Calculated properties

* Al2NbPt [P4/mmm]: HSE density of states within about 0.2 eV of the Fermi energy 0.351 states/eV per atom, mean Fermi speed 5.388 10⁵ m/s
* AlV2 [Cmcm]: HISS density of states within about 0.2 eV of the Fermi energy 0.511 states/eV per atom
* Al3Co4Ge [P4/mmm]: LDA density of states within about 0.2 eV of the Fermi energy 0.745 states/eV per atom, maximum atom-resolved spin moment 0.039 Bohr magnetons
* 1T-silicon ditelluride, ε_[11-20] = -2%, uniaxial: HSE06+D3(BJ) density of states within about 0.2 eV of the Fermi energy 0.301 states/eV per atom, mean Fermi speed 5.986 10⁵ m/s, strain energy per atom 1.404 meV per atom, axial stress under uniaxial loading (tensile positive) -1.186 GPa
* CoV2 [I4/mcm]: vdW-DF-cx density of states within about 0.2 eV of the Fermi energy 1.117 states/eV per atom
* AlCuRh2 [Fm-3m]: r²SCAN density of states within about 0.2 eV of the Fermi energy 0.903 states/eV per atom, mean Fermi speed 3.824 10⁵ m/s
* Ga2Zn [C2/m]: GGA-PBEsol density of states within about 0.2 eV of the Fermi energy 0.352 states/eV per atom, isotropically averaged Drude plasma energy 11.34 eV, (ρλ)_avg over directions 6.011 10⁻¹⁶ Ω m²
* IrPt5Si3 [Amm2]: r²SCAN density of states within about 0.2 eV of the Fermi energy 0.406 states/eV per atom
* TaVIn [Imma]: rVV10 density of states within about 0.2 eV of the Fermi energy 0.846 states/eV per atom
* AuCuY2 [Fm-3m]: MS0 density of states within about 0.2 eV of the Fermi energy 0.526 states/eV per atom, mean Fermi speed 4.928 10⁵ m/s
* Al6CoGe2 [P-62m]: LDA density of states within about 0.2 eV of the Fermi energy 0.219 states/eV per atom
* Au3MoZn2 [P4/mmm]: HSE density of states within about 0.2 eV of the Fermi energy 0.343 states/eV per atom
* HfAu2Al [Fm-3m]: r²SCAN density of states within about 0.2 eV of the Fermi energy 0.279 states/eV per atom, mean Fermi speed 8.688 10⁵ m/s, isotropically averaged Drude plasma energy 5.870 eV, (ρλ)_avg over directions 13.70 10⁻¹⁶ Ω m²
* AlCuRu2 [P4mm]: GGA-PBEsol density of states within about 0.2 eV of the Fermi energy 0.602 states/eV per atom, mean Fermi speed 2.395 10⁵ m/s, shear modulus (VRH average) 107.2 GPa, Young's modulus (Voigt–Reuss–Hill average) 277.1 GPa, elastic constant C11 362.2 GPa, elastic constant C12 136.9 GPa
* AlAs3In4Sb2 [R3m], -1.5% isotropic strain within the (0001) plane: TM density of states within about 0.2 eV of the Fermi energy 0.034 states/eV per atom
* Ca2HgRh2 [Immm], constrained to the Ca2Rh2Zn lattice: GGA-PBEsol density of states within about 0.2 eV of the Fermi energy 0.549 states/eV per atom
* Rh3V [Pm-3m], ε_[001] = +2.4%, uniaxial: GGA-PBEsol density of states within about 0.2 eV of the Fermi energy 0.608 states/eV per atom, mean Fermi speed 4.765 10⁵ m/s, strain energy per atom 7.797 meV per atom, axial stress under uniaxial loading (tensile positive) 8.011 GPa
* AuPdS4V2 [P-3m1]: TM density of states within about 0.2 eV of the Fermi energy 0.416 states/eV per atom
* AsAuCd [P3m1]: r²SCAN density of states within about 0.2 eV of the Fermi energy 0.353 states/eV per atom, mean Fermi speed 8.678 10⁵ m/s
* YMoGe [P4/nmm]: r²SCAN density of states within about 0.2 eV of the Fermi energy 0.581 states/eV per atom, spin polarization P close to the Fermi level -47.29 %, maximum atom-resolved spin moment 0.173 Bohr magnetons
* AlNTi2 [P6_3/mmc], ε_[1-100] = -1%, uniaxial: GGA-PBEsol density of states within about 0.2 eV of the Fermi energy 0.459 states/eV per atom, strain energy per atom 1.235 meV per atom, axial stress under uniaxial loading (tensile positive) -3.009 GPa
* Fe2MgY3 [P4/mmm]: LDA density of states within about 0.2 eV of the Fermi energy 1.234 states/eV per atom, maximum atom-resolved spin moment 0.000 Bohr magnetons, spin polarization P close to the Fermi level -54.66 %
* Ru2Si2Sr [I4/mmm]: GGA-PBEsol density of states within about 0.2 eV of the Fermi energy 0.407 states/eV per atom, shear modulus (VRH average) 68.59 GPa, Young's modulus (Voigt–Reuss–Hill average) 165.1 GPa, elastic constant C11 225.5 GPa, elastic constant C12 76.55 GPa, elastic constant C13 49.62 GPa
* Sc2ZrN2 [R-3m]: HSE06+D3(BJ) density of states within about 0.2 eV of the Fermi energy 0.376 states/eV per atom
* AsGa3N4 [R3m]: LDA density of states within about 0.2 eV of the Fermi energy 0.476 states/eV per atom
* MoRuTaV [P4mm], +0.5% isotropic strain within the (100) plane: HSE density of states within about 0.2 eV of the Fermi energy 0.249 states/eV per atom, mean Fermi speed 4.669 10⁵ m/s, strain energy per atom 1.282 meV per atom, direction-averaged in-plane stress σip (positive for tension) 2.749 GPa
* TiIrPtNi [Pmmm]: rMS-RPBEl (remark: doubtful: the cells may be in different spin or electronic states, so their differences needn't come from the stated change) density of states within about 0.2 eV of the Fermi energy 0.757 states/eV per atom, mean Fermi speed 2.817 10⁵ m/s
* Ir2VZn [P4/mmm]: HSE density of states within about 0.2 eV of the Fermi energy 0.477 states/eV per atom, mean Fermi speed 6.146 10⁵ m/s
* Mo2N [P-31m]: LDA density of states within about 0.2 eV of the Fermi energy 0.590 states/eV per atom
* VC (vanadium monocarbide) [Cmcm]: GGA-PBEsol density of states within about 0.2 eV of the Fermi energy 0.502 states/eV per atom, mean Fermi speed 4.614 10⁵ m/s, isotropically averaged Drude plasma energy 6.327 eV, (ρλ)_avg over directions 6.626 10⁻¹⁶ Ω m²
* TaSc2Ru3 [P4/mmm]: GGA-PBEsol density of states within about 0.2 eV of the Fermi energy 0.298 states/eV per atom, shear modulus (VRH average) 92.80 GPa, Young's modulus (Voigt–Reuss–Hill average) 239.3 GPa, elastic constant C11 369.8 GPa, elastic constant C12 116.7 GPa, elastic constant C13 101.0 GPa
* IrAgCuAl [F-43m]: SOGGA11 density of states within about 0.2 eV of the Fermi energy 0.363 states/eV per atom, mean Fermi speed 7.384 10⁵ m/s, shear modulus (VRH average) 29.51 GPa, Young's modulus (Voigt–Reuss–Hill average) 83.59 GPa, elastic constant C11 170.0 GPa, elastic constant C12 164.1 GPa